Simulation summary

| Crystal | Space group | System | Functional | Remark | Result |
|---|---|---|---|---|---|
| Pa$_{2}$Sn$_{5}$Ge | P4/mmm | - | r2SCAN meta-GGA | the magnetic order is undecided | magnetization M 0.00 μB/atom |
| NaAu | Fm$\bar{3}$m | - | HSE06 hybrid DFT | - | calculated E$_{g}$^dir 2.04 eV; calculated fundamental gap including spin–orbit effects 1.27 eV; volumetric mass density 6.67 g cm⁻³; formation energy with respect to competing phases 223 meV atom⁻¹ |
| YNb$_{3}$O$_{6}$ | P$\bar{6}$2m | - | r2SCAN meta-GGA | - | magnetization M 0.00 μB/atom |
| Ba2MnWO6 (barium manganese tungstate) | Fm-3m | temperature: 300, grain: 50 | Boltzmann equation in PET-OMat, on a structure that the potential relaxed and DFT didn't | - | average phonon thermal conductivity at 300 K from Boltzmann transport with an ML potential 4.31 W/m-K; lattice thermal conductivity along the most conductive direction at 300 K from the Boltzmann transport equation with a machine-learned potential 4.31 W/m-K; LTC in the most thermally resistive direction at 300 K from the phonon Boltzmann equation with MLIP force constants 4.31 W/m-K; max/min LTC anisotropy at 300 K (MLIP-BTE) 1.00; mean phonon thermal conductivity κ$_{ph}$ at 300 K for isotopically pure material (Boltzmann transport, machine-learned force field) 4.33 W/m-K; phonon ⟨Γ/ω⟩ at 300 K (MLIP, BTE) 2.18 % |